Calculated properties

B at the Σ17 (410)[001] symmetric tilt grain boundary in fcc Cu, 1.26 solute atoms per nm²; RPBE (remark: the same calculation in r2SCAN missed its lab check); lowest segregation energy E_seg,min with respect to the most stable solute site in bulk Cu (negative if bound): -1.23 eV